DFT results

When Cu5 Pt1 (P-62m, no. 189) is calculated with r2SCAN, the phonon contribution to the basal-plane electrical resistivity at room temperature is 3.421 μΩ cm, the phonon resistivity ρph parallel to c at room temperature is 4.258 μΩ cm, the λ is 0.166 and the electron mean free path at room temperature is 24.90 nm.

We ran r2SCAN on Ru3 V2 Zr1 (P4/mmm, no. 123) and found that its phonon contribution to the basal-plane electrical resistivity at room temperature is 35.16 μΩ cm, its phonon resistivity ρph parallel to c at room temperature is 69.37 μΩ cm, its λ is 0.689 and its electron mean free path at room temperature is 4.455 nm.

We ran r2SCAN on In1 Mg7 (P-6m2, no. 187) and found that its phonon contribution to the basal-plane electrical resistivity at room temperature is 8.535 μΩ cm, its phonon resistivity ρph parallel to c at room temperature is 8.484 μΩ cm, its λ is 0.312 and its electron mean free path at room temperature is 15.04 nm.

When Al1 C1 Nb1 Ti1 (P-3m1, no. 164) is calculated with r2SCAN, the phonon contribution to the basal-plane electrical resistivity at room temperature is 14.31 μΩ cm, the phonon resistivity ρph parallel to c at room temperature is 116.1 μΩ cm, the λ is 0.198 and the electron mean free path at room temperature is 12.02 nm. In the lab, Al1 C1 Nb1 Ti1 (P63/mmc) shows a resistivity of 78 μΩ cm (300 K).

When As1 Au1 (P-3m1, no. 164) is calculated with PBEsol, the phonon contribution to the basal-plane electrical resistivity at room temperature is 10.49 μΩ cm, the phonon resistivity ρph parallel to c at room temperature is 19.25 μΩ cm, the λ is 0.406 and the electron mean free path at room temperature is 10.53 nm.

We ran PBEsol on Ba1 Cu1 Ge2 (R-3m, no. 166) (at the lattice parameters of BaPdGe2) and found that its phonon contribution to the basal-plane electrical resistivity at room temperature is 54.74 μΩ cm, its phonon resistivity ρph parallel to c at room temperature is 99.78 μΩ cm, its λ is 1.192 and its electron mean free path at room temperature is 3.037 nm.

When Al3 Ca2 Cu1 (R-3m, no. 166) is calculated with r2SCAN, the phonon contribution to the basal-plane electrical resistivity at room temperature is 15.19 μΩ cm, the phonon resistivity ρph parallel to c at room temperature is 18.23 μΩ cm, the λ is 0.361 and the electron mean free path at room temperature is 9.220 nm.

We ran PBEsol on Rh3 W1 (P63/mmc, no. 194) and found that its phonon contribution to the basal-plane electrical resistivity at room temperature is 20.51 μΩ cm, its phonon resistivity ρph parallel to c at room temperature is 16.99 μΩ cm, its λ is 0.373 and its electron mean free path at room temperature is 6.976 nm.

When Ba1 Ca1 In2 Mg2 (P-3m1, no. 164) is calculated with r2SCAN, the phonon contribution to the basal-plane electrical resistivity at room temperature is 36.10 μΩ cm, the phonon resistivity ρph parallel to c at room temperature is 52.13 μΩ cm, the λ is 0.325 and the electron mean free path at room temperature is 7.308 nm.

When Al4 Ba1 Zn3 (P4/mmm, no. 123) is calculated with r2SCAN, the phonon contribution to the basal-plane electrical resistivity at room temperature is 9.702 μΩ cm, the phonon resistivity ρph parallel to c at room temperature is 39.55 μΩ cm, the λ is 0.341 and the electron mean free path at room temperature is 12.58 nm.

When Pt5 Sc1 Si1 (P4/mmm, no. 123) is calculated with r2SCAN, the phonon contribution to the basal-plane electrical resistivity at room temperature is 8.656 μΩ cm, the phonon resistivity ρph parallel to c at room temperature is 13.59 μΩ cm, the λ is 0.177 and the electron mean free path at room temperature is 22.10 nm.

When B1 Ga2 Ru2 Y1 (P4/mmm, no. 123) is calculated with r2SCAN, the phonon contribution to the basal-plane electrical resistivity at room temperature is 25.51 μΩ cm, the phonon resistivity ρph parallel to c at room temperature is 26.36 μΩ cm, the λ is 0.247 and the electron mean free path at room temperature is 9.681 nm.